First-principles data

OsBa₃N₃ (P6₃/m, hexagonal), carriers: holes
functional: HSE06
remark: without spin-orbit coupling
hole mass in HSE06, in the lightest direction: 0.80 mₑ
hole mass in HSE06, in the heaviest direction: 2.50 mₑ
assured density-of-states mass of the holes in HSE06: 0.78 mₑ
complexity factor of the holes in HSE06: 2.0
assured complexity factor of the holes in HSE06: 0.8
least vertical distance from the holes' band to the next, near its edge, in HSE06: 0.25 eV

In₄La₂Ba₆O₁₅ (Cc, monoclinic)
functional: r²SCAN
net magnetic moment: 0.00 μB/atom

3R-InSe
functional: r2SCAN+rVV10
density: 5.47 g/cm³
energy above competing phases: -42 meV/atom
cohesive energy: 3.33 eV/atom
experiment: density 5.53 g/cm³ (rhombohedral)

Ba₃Na₄As₄ (Immm, orthorhombic), anion: As
functional: r2SCAN+rVV10
energy of hydrolysis to AsH3: -0.64 eV per H₂O

Al₆NiLa(112) surface (P4/mmm, tetragonal), spin polarisation off
functional: r²SCAN
surface energy: 1.31 J/m2

InAgTeS (Cc, monoclinic)
functional: HSE06
formation energy: -0.47 eV/atom

TlMgAs (P2₁/m, monoclinic), spin polarisation off
functional: optB86b-vdW
density: 6.66 g/cm³

Zr₂₃FeN₁₂ (Pmm2, orthorhombic)
functional: PBEsol
net magnetic moment: 0.00 μB/atom

Ba3ScIr2O9 (P63/mmc)
functional: r²SCAN
shear modulus: 64 GPa
Young's modulus: 168 GPa

Ta2S (Pbcm), interstitial F
functional: r²SCAN
binding energy of one added F atom: 1.97 eV
volume that one added F atom takes up: 18.9 Å³
change of the cell's net moment with one F atom added: 0.00 μB

zinc-blende MgSe(110) surface (F4̄3m, cubic)
functional: DD-RSH-CAM, as a correction to r2SCAN
ionisation energy by DD-RSH-CAM at the most stable face: 7.47 eV
electron affinity by DD-RSH-CAM: 2.92 eV

SnZn₄Hg₄Mg₇S₁₆ (I4̄, tetragonal)
functional: r2SCANh
volume: 23.1 Å³/atom

GaCd₂CuS₄ (I4̄2m, tetragonal)
functional: r²SCAN
volume: 21.8 Å³/atom

C40 NbGe₂(224̄3) surface
functional: r²SCAN
surface energy: 1.59 J/m2

In4As3P (Pmm2)
functional: a search for surface states (r2SCAN+rVV10)
remark: may differ on a face or cut of like energy
calculated reach of empty surface states into the gap: 0.00 eV
calculated reach of filled surface states into the gap: 0.00 eV
calculated part of the gap that surface states fill: 0.00 eV

Co₃MnSi₄ (R3, rhombohedral)
functional: r²SCAN
spin polarisation of the current, negative for the minority spin: 96 %
lowest plasma frequency of any direction: 0.34 eV
highest plasma frequency of any direction: 0.88 eV
resistivity times mean free path: 284.2 10⁻¹⁶ Ω m²
resistivity times mean free path, along the best axis: 137.3 10⁻¹⁶ Ω m²
resistivity times mean free path, along the worst axis: 611.5 10⁻¹⁶ Ω m²